Computed values

We ran BEEF-vdW on rev-vdW-DF2 geometries on an ordered monolayer of the phosphonic acid C6H6F9O3P (R-PO(OH)2 → RPO3H* + H*, R = 1H,1H,2H,2H-perfluorohexyl, H* on a surface anion) on pristine AlN(10-10) (remark: not checked against measurements; a small difference, which magnifies errors; at one density or more, protons moved, so the layer isn't quite the equation's product) and found that its energy change per molecule added on taking the packing density from 2.16 to 2.59 per nm² (negative if energy is released) is -5.8 eV and its energy change per molecule added on taking the packing density from 2.59 to 3.24 per nm² (negative if energy is released) is -7.8 eV. We ran BEEF-vdW on rev-vdW-DF2 geometries on an ordered monolayer of the carboxylic acid C9H18O2 (R-COOH → RCOO* + H*, R = octyl, H* on a surface anion) on bare monoclinic ZrO2(001) (remark: not checked against measurements; the surface may rebuild to a lower form; a small difference, which magnifies errors; at one density or more, includes a rearrangement of the surface) and found that its energy change per molecule added on taking the packing density from 2.48 to 3.73 per nm² (negative if energy is released) is -1.6 eV. We ran r2SCAN+rVV10 on rev-vdW-DF2 geometries on an ordered monolayer of the carboxylic acid C7H5F9O2 (R-COOH → RCOO* + ½ H2, R = 1H,1H,2H,2H-perfluorohexyl) on adsorbate-free Ta(110) surface (remark: not checked against measurements; a small difference, which magnifies errors; at one density or more, a carboxylate has bent over, and binds through its carbon too) and found that its energy change per molecule added on taking the packing density from 2.61 to 3.26 per nm² (negative if energy is released) is -5.5 eV and its energy change per molecule added on taking the packing density from 3.26 to 3.72 per nm² (negative if energy is released) is -2.7 eV. We ran optB88-vdW on rev-vdW-DF2 geometries on an ordered monolayer of the carboxylic acid C7H6O2 (R-COOH → RCOO* + H*, R = phenyl, H* on a surface anion) on clean rutile SnO2(110) slab (remark: not checked against measurements; sensitive to the slab's thickness; a small difference, which magnifies errors) and found that its energy change per molecule added on taking the packing density from 2.33 to 3.11 per nm² (negative if energy is released) is -2.4 eV and its energy change per molecule added on taking the packing density from 3.11 to 4.66 per nm² (negative if energy is released) is -2.0 eV. When an ordered monolayer of the sulfonic acid C18H38O3S (R-SO3H → RSO3* + H*, R = octadecyl, H* on a surface anion) on pristine α-Al2O3(1-102) is calculated with r2SCAN+rVV10 on rev-vdW-DF2 geometries (remark: not checked against measurements; a small difference, which magnifies errors), the energy change per molecule added on taking the packing density from 2.74 to 4.11 per nm² (negative if energy is released) is -5.5 eV. We ran BEEF-vdW on rev-vdW-DF2 geometries on an ordered monolayer of the amine C6H7N (R-NH2 → RNH2*, R = phenyl) on pristine MgO(100) (remark: not checked against measurements; a small difference, which magnifies errors) and found that its energy change per molecule added on taking the packing density from 3.25 to 3.79 per nm² (negative if energy is released) is -0.4 eV. We ran rev-vdW-DF2 on an ordered monolayer of the phosphonic acid C12H27O3P (R-PO(OH)2 → RPO3H* + H*, R = dodecyl, H* on a surface anion) on bare RuO2(110) (remark: not checked against measurements; r2SCAN+rVV10's magnetism here may be an artefact; a small difference, which magnifies errors; at one density or more, not every molecule is bonded to the surface; at one density or more, protons moved, so the layer isn't quite the equation's product; at one density or more, without spin, though the layer may be magnetic; at one density or more, a proton has passed between the heads, so the equation gives their average form) and found that its energy change per molecule added on taking the packing density from 3.40 to 5.10 per nm² (negative if energy is released) is -2.1 eV. When an ordered monolayer of the thiol C12H10S (R-SH → RS* + H*, R = biphenyl-4-yl, H* on a surface anion) on clean rutile TiO2(110) slab is calculated with BEEF-vdW on rev-vdW-DF2 geometries (remark: not checked against measurements; sensitive to the slab's thickness; a small difference, which magnifies errors; at one density or more, not every molecule is bonded to the surface; at one density or more, protons moved, so the layer isn't quite the equation's product), the energy change per molecule added on taking the packing density from 3.49 to 5.23 per nm² (negative if energy is released) is 0.2 eV. When an ordered monolayer of the carboxylic acid C19H38O2 (R-COOH → RCOO* + H*, R = octadecyl, H* on a surface anion) on bare rutile GeO2(110) is calculated with BEEF-vdW on rev-vdW-DF2 geometries (remark: not checked against measurements; sensitive to the slab's thickness; a small difference, which magnifies errors), the energy change per molecule added on taking the packing density from 2.80 to 3.74 per nm² (negative if energy is released) is -3.1 eV and the energy change per molecule added on taking the packing density from 3.74 to 4.20 per nm² (negative if energy is released) is 1.1 eV. We ran rev-vdW-DF2 on an ordered monolayer of the alcohol C18H38O (R-OH → RO* + H*, R = octadecyl, H* on a surface anion) on bare tetragonal SrTiO3(001), SrO-ended (remark: not checked against measurements; a small difference, which magnifies errors) and found that its energy change per molecule added on taking the packing density from 3.30 to 4.95 per nm² (negative if energy is released) is -2.6 eV. When an ordered monolayer of the carboxylic acid C19H38O2 (R-COOH → RCOO* + ½ H2, R = octadecyl) on adsorbate-free Ru(0001) surface is calculated with r2SCAN+rVV10 on rev-vdW-DF2 geometries (remark: not checked against measurements; a small difference, which magnifies errors), the energy change per molecule added on taking the packing density from 3.97 to 4.54 per nm² (negative if energy is released) is -3.0 eV and the energy change per molecule added on taking the packing density from 4.54 to 5.29 per nm² (negative if energy is released) is -1.9 eV. We ran r2SCAN+rVV10 on rev-vdW-DF2 geometries on an ordered monolayer of the amine C6H7N (R-NH2 → RNH2*, R = phenyl) on bare Au(111) (remark: not checked against measurements; without the herringbone reconstruction; a small difference, which magnifies errors; at one density or more, no molecule is bonded to the surface; at one density or more, not every molecule is bonded to the surface) and found that its energy change per molecule added on taking the packing density from 3.92 to 4.58 per nm² (negative if energy is released) is 0.1 eV. We ran r2SCAN+rVV10 on rev-vdW-DF2 geometries on an ordered monolayer of the carboxylic acid C13H26O2 (R-COOH → RCOO* + ½ H2, R = dodecyl) on adsorbate-free Al(111) surface (remark: not checked against measurements; a thicker slab binds a little more weakly; a small difference, which magnifies errors) and found that its energy change per molecule added on taking the packing density from 3.63 to 4.15 per nm² (negative if energy is released) is -3.0 eV and its energy change per molecule added on taking the packing density from 4.15 to 4.84 per nm² (negative if energy is released) is -2.8 eV. When an ordered monolayer of the thiol C6HF5S (R-SH → RS* + ½ H2, R = pentafluorophenyl) on bare W(110) is calculated with rev-vdW-DF2 (remark: not checked against measurements; a small difference, which magnifies errors; at one density or more, a packing with broken molecules is lower, so the layer may not last), the energy change per molecule added on taking the packing density from 2.83 to 3.54 per nm² (negative if energy is released) is -2.4 eV and the energy change per molecule added on taking the packing density from 3.54 to 4.04 per nm² (negative if energy is released) is -2.3 eV. We ran BEEF-vdW on rev-vdW-DF2 geometries on an ordered monolayer of the phosphonic acid C11H25O3P (R-PO(OH)2 → RPO3H* + ½ H2, R = undecyl) on adsorbate-free Ag(111) surface (remark: not checked against measurements; a small difference, which magnifies errors) and found that its energy change per molecule added on taking the packing density from 3.47 to 3.97 per nm² (negative if energy is released) is -1.8 eV and its energy change per molecule added on taking the packing density from 3.97 to 4.63 per nm² (negative if energy is released) is 0.0 eV. We ran r2SCAN+rVV10 on rev-vdW-DF2 geometries on an ordered monolayer of the phosphonic acid C7H9O3P (R-PO(OH)2 → RPO3H* + H*, R = benzyl, H* on a surface anion) on pristine GaN(10-10) (remark: not checked against measurements; a small difference, which magnifies errors; at one density or more, protons moved, so the layer isn't quite the equation's product) and found that its energy change per molecule added on taking the packing density from 2.43 to 3.04 per nm² (negative if energy is released) is -5.2 eV and its energy change per molecule added on taking the packing density from 3.04 to 4.06 per nm² (negative if energy is released) is -1.8 eV. When an ordered monolayer of the carboxylic acid C13H23F3O2 (R-COOH → RCOO* + ½ H2, R = 12,12,12-trifluorododecyl) on adsorbate-free Rh(111) surface is calculated with optB88-vdW on rev-vdW-DF2 geometries (remark: not checked against measurements; a small difference, which magnifies errors), the energy change per molecule added on taking the packing density from 3.22 to 4.02 per nm² (negative if energy is released) is -2.9 eV and the energy change per molecule added on taking the packing density from 4.02 to 4.60 per nm² (negative if energy is released) is -1.7 eV.